DFT results

According to r2SCAN+rVV10, Y6CrBi2 [P-62m, #189] has a V/N of 29 A^3/atom.

According to r2SCAN, MnRuRhSi [F-43m] has an occupation n_3d per Mn atom of 5.6, a centroid of the occupied Mn 3d PDOS (EF = 0) of -2.96 eV, an occupation n_4d per Ru atom of 7.6, a centroid of the occupied Ru 4d PDOS (EF = 0) of -2.91 eV, an occupation n_4d per Rh atom of 8.4 and a centroid of the occupied Rh 4d PDOS (EF = 0) of -3.48 eV.

According to r2SCAN, Hf3RuGa3 [Cmcm] has an interband ε2 at 3 eV of 13 and an interband ε2 at 5 eV of 9.8.

At the r2SCAN level, Y2PtGa [P21/m] shows a DOS(EF) of 0.70 per eV per atom.